Simulation summary

At the PBE+D4 level, an Au2S3(010) slab in Fdd2 (film 7.1 angstroms in thickness) (remark: doubtful: it includes the strain energy of another functional's geometry) shows a γ_surf of 0.72 J m-2.